DFT-r2SCAN gives Zr on Hf's site next to interstitial N in monoclinic HfO2 (space group P21/c) (charge +3, C1 symmetry) (remark: the structure may be metastable in r2SCAN) a ⟨d(N–O)⟩ (defect N, 3 neighbors, 96-site cell, 1 k-point) of 1.423 angstrom and a total spin moment m_spin of 0 Bohr magnetons.